ZnHf2N (P63/mmc) was studied in Meep, on r2SCAN, where its dense L/S contrast of the mask equals 98.8 % and its best focus (BF) difference between two pitches on the photomask equals 6.1 nm.
Within r²SCAN, HfNiP (Pnma) is found to have a total magnetic moment per atom of 0.00 Bohr magnetons per atom.
Within a model fitted to full electron-phonon transport (PBEsol, on bands fitted to HSE06's, with spin-orbit coupling), Bi2OSe2 (P4/nmm) is found to have an n-type PF_max (averaged over directions, model fitted to full electron-phonon matrix elements) of 27 μW/(cm K²).
Sc2SnO (Pnma) was studied in r²SCAN, where its volumetric mass density equals 4.79 g cm⁻³, its energy relative to competing phases equals 94 meV per atom, its crystal binding energy relative to isolated atoms equals 5.48 eV atom⁻¹ and its DOS at E_F equals 0.30 per eV per atom.
NiHf2N (Cmcm) was studied in r²SCAN, where its compression modulus equals 203 GPa.
Within r²SCAN, FeMn2B2 (221) (P4/mbm) is found to have a surface energy γ of 2.90 J/m^2.
Within r²SCAN, CoNb4P (P4/mcc) is found to have a total magnetic moment per atom of 0.00 Bohr magnetons per atom.
Within r²SCAN, ordered Ta0.75Nb0.25C (Cmmm) is found to have an atomic volume of 11.2 Å3/atom.
RuMgLaBaO6 (Pc) was studied in r²SCAN, where its largest atomic magnetic moment equals 1.53 μ_B, its μ_0M_s equals 0.00 T and its FM stabilisation energy against the most favourable competing order equals -31 meV per magnetic atom.
The (20-1) surface of Mg4HgS5 (C2/m) was studied in r2SCAN+rVV10, where its surface energy γ equals 0.70 J/m^2.
Ga4SnSb2Se (I-42m) (temperature: 600, carriers: electrons, doping: 19) was studied in r²SCAN, where its ratio of POP to total scattering rate for electrons in the pristine crystal at T = 600 K equals 83 %, its intrinsic electron–polar-phonon scattering rate at 600 K equals 12.3 per ps, its electron DP constant equals 6.5 eV and its electronic dielectric constant supplied to AMSET equals 15.4.
CuPN2 (I-42d) was studied in PBEsol, with HSE06's band energies, where its acoustic-mode share of the resistance to electron transport, to the nearest 5 percent equals 5 %, its electron momentum relaxation time equals 160 fs, its electron mobility μ_e along the most favorable axis, from full electron–phonon matrix elements equals 750 cm² V⁻¹ s⁻¹, its abs(S) at n_e = 10¹⁸ cm⁻³ (same model) equals 320 μV K⁻¹, its conduction-band density-of-states mass from the HSE06 band structure equals 0.39 m₀ and its in-plane (basal) mobility of electrons in a uniaxial crystal equals 750 cm² V⁻¹ s⁻¹.
murdochite-type Ni6MnO8 (Fm-3m) was studied in HSE06, where its highest zone-centre vibrational wavenumber from HSE06, excluding the LO shift equals 622 1/cm, its HSE06 integrated intensity of the strongest infrared band equals 4017 km/mol per formula unit, its volume-normalised total infrared band strength at the HSE06 level equals 60.17 km/mol per Å³, its fraction of the total IR intensity in the strongest line (HSE06) equals 46 % and its wavenumber of the most intense infrared band calculated with HSE06 equals 419 1/cm.
SrPd2Zn2 (I4/mmm) was studied in r²SCAN, where its rms Fermi velocity equals 6.37 10⁵ m/s, its a-axis plasma frequency equals 4.64 eV, its plasma frequency for light polarized along b equals 4.64 eV and its ω_p,c equals 3.53 eV.
NiHf2N2 (P-3m1) was studied in r²SCAN, where its total magnetic moment per atom equals 0.00 Bohr magnetons per atom.
Bi3FeO7 (C2221) was studied in r²SCAN, where its enthalpy of formation equals -1.22 eV atom⁻¹.
Co3ZrSi2 (C2/m) was studied in r2SCAN+rVV10, where its shear modulus μ equals 109 GPa and its Young modulus equals 275 GPa.
K2SiN2 (Ibam) (temperature: 300, mass of: K, mass: 7.0) was studied in Boltzmann equation in r2SCAN, with K's mass set to 7, where its r2SCAN Boltzmann-transport lattice thermal conductivity κ_lat at room temperature, averaged over x, y and z, with the mass of one element artificially changed equals 7.35 W/(m K), its maximum directional κ_L at room temperature from the r2SCAN phonon Boltzmann transport equation with one element's mass modified equals 17.07 W/(m K), its lowest directional κ_L at room temperature (r2SCAN, phonon BTE, mass of one element altered) equals 2.46 W/(m K), its lattice thermal conductivity anisotropy κ_max/κ_min at room temperature with one element's mass changed (BTE, r2SCAN) equals 6.94, its isotopically pure average lattice thermal conductivity at room temperature (r2SCAN, BTE, one element's mass changed) equals 7.38 W/(m K) and its mean fractional linewidth ⟨Γ/ω⟩ at room temperature from the phonon BTE (r2SCAN, one element assigned a different mass) equals 3.19 %.
Within r²SCAN, ordered In0.5Al0.5N (010) (Pmc21) is found to have an ionization potential (IP) of 5.23 eV.
Within r²SCAN, Sr3Pd3Cd (Cmcm) is found to have a total magnetic moment per atom of 0.00 Bohr magnetons per atom.
Within r²SCAN, Pr10Sb3Te3 (P-62m) is found to have an intrinsic resistivity at 300 K of 41.8 uOhm cm.
Within r²SCAN, ordered Mg0.5Cd0.5Ag (331) (Fm-3m) (remark: perhaps lowered by a distortion) is found to have a surface energy γ of 0.97 J/m^2.
Within r²SCAN, the (010) surface of MgGa2SnN4 (Pmn21) is found to have a surface energy γ of 1.73 J/m^2.
Within r²SCAN, BaZnC2O6 (01-12) (R-3) is found to have a surface energy γ of 0.51 J/m^2.